DFT results

Ca2FeAlO5 in Ima2 was studied in r2SCAN, where its net magnetization equals 0.0 μ_B/atom.
Within r2SCAN+rVV10, the (10-1) surface of NiV9O15 in P-1, triclinic is found to have a surface energy γ of 1.6 J m-2.
Within r2SCAN, the (10-3) surface of Sr3B6O11F2 in P21 is found to have a surface energy γ of 0.8 J m-2.
α-Bi2Te3 was studied in optB86b-vdW, where its work function difference ΔΦ between the two faces of a free-standing layer equals 0.00 eV.